Calculated properties

At the r²SCAN+rVV10 level, CoO3Ra2 in Immm shows a lowest optical vibration of 69 cm⁻¹.
According to r²SCAN+U, Tl2V3O8 in P4bm has a lowest optical vibration of 14 cm⁻¹.
At the r²SCAN level, Ca3InN3 in P63/m shows a lowest optical vibration of 71 cm⁻¹ and a width of negative permittivity between 770 and 1250 cm⁻¹ of 0 cm⁻¹.
According to r²SCAN+U+rVV10, Li7O16W5 in P1 has a lowest optical vibration of 66 cm⁻¹.
At the r²SCAN+rVV10 level, wurtz-stannite CdLi2S4Sn shows a lowest optical vibration of 42 cm⁻¹ and a highest vibration at Γ, with the longitudinal shift of 430 cm⁻¹.
According to r²SCAN+U, spinel CoGa2O4 has a lowest optical vibration of 134 cm⁻¹.
At the r²SCAN+U level, Cs2Fe2Mo6O24Zr in P-1 shows a lowest optical vibration of 31 cm⁻¹.
At the r²SCAN+U level, β-Mn2O7V2 in C2/m shows a lowest optical vibration of 49 cm⁻¹.
According to r²SCAN+U, B2CrO6Y in R-3 has a lowest optical vibration of 144 cm⁻¹.
According to r²SCAN+U, Gd2MoO6 in I41/acd has a lowest optical vibration of 35 cm⁻¹.
According to r²SCAN+U, crednerite CuMnO2 has a lowest optical vibration of 120 cm⁻¹.
At the r²SCAN+U level, O6ScV2 in Cm shows a lowest optical vibration of 103 cm⁻¹.